GGA-PBEsol gives the (11-20) ordered Si0.5Ge0.5 surface (R-3m) (3.9 Å thick hydrogen-passivated film) an E_surf with the bulk solid and H2 molecules as reference states of 0.248 J/m2.
PBE0 gives the (11-20) ScCdInO4 surface (R3m) (8.5 Å slab) a calculated minimum direct energy gap of 3.886 eV.
LDA gives Sn substituting for In in AgZn2InSe4 (P1) (1 in 4) a calculated energy gap between occupied and unoccupied states of 0.000 eV.
GGA-PBEsol predicts that SrPtZnGa (R3m) has a formation energy per atom of -0.61 eV atom⁻¹.
PET-OMAD-S (machine-learned potential) gives zinc-blende GaSb (F-43m) an arithmetic mean of the Voigt and Reuss shear moduli of 26.31 GPa, a modulus of elasticity (Hill average) of 66.74 GPa, an elastic stiffness c11 of 71.01 GPa, an elastic stiffness c12 of 36.54 GPa, an elastic stiffness c44 of 34.94 GPa and a νH of 0.268. Measurements on GaSb (F-43m) find a shear modulus of 34 GPa (polycrystal, 298 K), a Young's modulus of 85 GPa (polycrystal, 298 K), a C11 of 88.4 GPa (cubic, single crystal), a C12 of 40.26 GPa (zincblende, 298 K), a C44 of 43.3 GPa (cubic, 298 K) and a Poisson's ratio of 0.3 (sphalerite).
LDA predicts that a (10-10) slab of copper(II) selenide (CuSe) (P6_3/mmc) (13.4 Å slab) has a density of states N(E) averaged over approximately EF ± 0.2 eV of 0.687 states/eV per atom.
LDA gives Ni7PtGeSi3 (Pm) (remark: doubtful: the cell and its end members may not have kept one structure) a mixing energy relative to Ni8GeSi3 and Pt8GeSi3 in the Pm structure of 9.693 meV per atom.
r²SCAN+D3(BJ) gives Bi substituting for Se (next to 3 Ti) in HfTiSe4 (P-3m1) (1 in 16) a unit-cell parameter a of 3.654 angstrom, a c-axis lattice parameter of 12.35 angstrom, a ⟨dNN⟩ (dopant site, 3-fold coordination) of 2.928 angstrom and a change in average atomic volume of 1.319 %.
GGA-PBE gives the (11-20) AgAuCd2Sb2 surface (R3m) (9.4 Å slab) an E_surf of 0.44 J/m2.
WC predicts that the (11-20) surface of 3R-CaSi2 (R-3m) (3.8 Å film) (remark: doubtful) has a vacuum work function of 3.04 eV.
revPBE+U gives Sn2ZrTiO6 (R3m) a mean atomic volume of 14.3 Å³ per atom.
GGA-PBE predicts that a two-dimensional structure of VSn2S6 (C2/m) (number of layers: 2) (remark: doubtful) has a density of states N(E) averaged over approximately EF ± 0.2 eV of 0.246 states/eV per atom and a spin polarisation of the electronic states near the Fermi level of 90.07 %.
GGA-PBE predicts that ZnSnO2 (Cm) has a mean atomic volume of 17.0 Å³ per atom.
LDA gives Bi substituting for Os in Ba2LiOsO6 (Fm-3m) (1 in 4) a unit-cell parameter a of 8.057 angstrom, a ⟨dNN⟩ (dopant site, 6-fold coordination) of 2.087 angstrom and a change in average atomic volume of 2.966 %.
revPBE predicts that TaWMo (Fmm2) has a density of states N(E) averaged over approximately EF ± 0.2 eV of 0.475 states/eV per atom and an average Fermi velocity of 7.721 10⁵ m/s.
HSE06 gives the (110) surface of rock-salt LiCl (Fm-3m) (3.6 Å film) an electron affinity (EA) of 1.54 eV.